First-principles data

bare Ir(111) surface, surface Ir atom (bonded to 9 Ir, and to C and Ru of the adsorbate; level with the adsorbate-free surface's top heavy atom) beside reacted Ru(EtCp)2 (split into C14H17Ru (on Ir) and H (on Ir)), areal coverage of 0.98 per square nanometer | RPBE ΔSCF on r2SCAN+rVV10 geometries (remark: its lab check passed, but had no case like this; other products may be lower) | Ir 4f7/2 core-level binding energy relative to E_F (calibrated against one experimental peak): 60.64 eV | ΔE_B(Ir 4f7/2) relative to the substrate line: -0.17 eV